Calculated properties

P42/mnm RuO2(100) on I41/amd Mg2NF(001) by r2SCAN+rVV10 (remark: this method failed a lab check: work of separation) → separation work 0.899 J/m2
P4bm Ba2TiSi2O8 (100) deposited on Fm-3m CaF2 (111) by r2SCAN+rVV10 → separation work 0.535 J/m2, shortest interatomic distance across the interface 2.24 Å, interface dipole barrier -0.114 eV
Fm-3m PtIn2 (111) deposited on P6_3mc BeO (10-10) by r2SCAN+rVV10 (remark: this method failed a lab check: work of separation) → separation work 0.556 J/m2
Pm-3m PdCu3(100) on R-3m MgCN2(01-12) by r2SCAN+rVV10 (remark: this method failed a lab check: work of separation) → separation work 0.792 J/m2
Fm-3m CoSi2 (111) deposited on I4/mcm TiSb2 (101) by r2SCAN+rVV10 → separation work 1.95 J/m2, shortest interatomic distance across the interface 2.53 Å, CPD 0.862 eV
Fm-3m RbI (100) deposited on Fm-3m RbF (100) by r2SCAN+rVV10 → separation work 0.186 J/m2, shortest interatomic distance across the interface 2.95 Å, interface dipole barrier 0.663 eV
P-4m2 Si3Ge (112) [diamond structure (110)] deposited on I4_1/amd HfSiO4 (101) by r2SCAN+rVV10 → separation work 0.929 J/m2, shortest interatomic distance across the interface 1.73 Å, interface dipole barrier 1.17 eV
P6_3/mmc Ru (0001) deposited on R-3c FeBO3 (0001) by r2SCAN+rVV10 (remark: this method failed a lab check: work of separation) → separation work 1.69 J/m2
Fm-3m Al(100) on P4/nmm TmOI(001) by r2SCAN+rVV10 (remark: this method failed a lab check: work of separation) → separation work 0.253 J/m2
I-42m Cu2HgSiTe4(110) on Fm-3m Cs2SnCl6(110) by r2SCAN+rVV10 → separation work 0.189 J/m2, shortest interatomic distance across the interface 2.26 Å, interface dipole barrier 0.474 eV
Sn (100)/ε-TaN-structured TaN (11−20) interface by r2SCAN+rVV10 → ideal work of separation (W_sep) 1.02 J/m2, work of adhesion W_ad (at most 2γ_metal) 1.02 J/m2, film–substrate separation 2.33 Å
P6_3/m Ti3Se4 (10-10) deposited on Fm-3m Cu (100), coincidence cell 4 by r2SCAN+rVV10 → separation work 1.56 J/m2, shortest interatomic distance across the interface 2.43 Å, CPD -0.958 eV
P6_3/mmc LaSeF (0001) deposited on Pnma Cd2GeAs4 (100) by r2SCAN+rVV10 → separation work 0.739 J/m2, shortest interatomic distance across the interface 2.37 Å, interface dipole barrier -0.219 eV
In (101)/YF3 (111) interface by r2SCAN+rVV10 (remark: this method failed a lab check: a work of adhesion's change between two substrates) → ideal work of separation (W_sep) 0.390 J/m2, work of adhesion W_ad (at most 2γ_metal) 0.386 J/m2, wetting angle θ 105 deg
R-3m RbErO2(10-11) on I-42d AgAlSe2(110), fit 2 by r2SCAN+rVV10 → separation work 0.801 J/m2, shortest interatomic distance across the interface 1.74 Å, interface dipole barrier -3.28 eV
P63/mmc VP(10-10) on Fm-3m Cu(100), fit 3 by r2SCAN+rVV10 → separation work 2.59 J/m2, shortest interatomic distance across the interface 2.18 Å, CPD 0.245 eV
I4/mmm Na2HgO2 (001) deposited on Pnma GaO2H (100) by r2SCAN+rVV10 → separation work 0.488 J/m2, shortest interatomic distance across the interface 0.997 Å, interface dipole barrier -1.76 eV
R-3m PtCoO2 (01-12) deposited on R-3m Y2C (0001) by r2SCAN+rVV10 → separation work 3.80 J/m2, shortest interatomic distance across the interface 2.16 Å, CPD 1.00 eV
Pnma CaTiO3(010) on P-3m1 BaMg2As2(0001) by r2SCAN+rVV10 → separation work 1.45 J/m2, shortest interatomic distance across the interface 1.99 Å, interface dipole barrier 0.175 eV
Pnma ZrPtGe (001) deposited on Fm-3m Ag (111) by r2SCAN+rVV10 → separation work 2.37 J/m2, shortest interatomic distance across the interface 2.62 Å, CPD -0.00914 eV
I4_1/amd Mo2N (001) deposited on Fm-3m NbN (100) by r2SCAN+rVV10 → separation work 4.28 J/m2, shortest interatomic distance across the interface 2.12 Å, CPD 0.519 eV
I4mm Pb2ZrTiO6(100) [perovskite (110)] on Cmc21 ZrGeTe4(010) by r2SCAN+rVV10 → separation work 0.299 J/m2, shortest interatomic distance across the interface 2.03 Å, interface dipole barrier -0.116 eV
Fm-3m Pt(100) on P63/mmc PdTe(10-10) by r2SCAN+rVV10 → separation work 2.70 J/m2, shortest interatomic distance across the interface 2.53 Å, CPD 0.848 eV
I4_1/amd Sn (100) deposited on C2/c Ta2O5 (111), coincidence cell 3 by r2SCAN+rVV10 (remark: this method failed a lab check: work of separation) → separation work 0.596 J/m2